r2SCAN+U run on As2FeLiO7 (C2, No. 5) finished: log moment slope with log volume = 0.01, hydrostatic bulk modulus = 110 GPa
HSE06 run on CuInMg2S4 (I-42m, No. 121) finished: calculated least direct gap = 2.41 eV, calculated band gap with spin-orbit coupling = 2.38 eV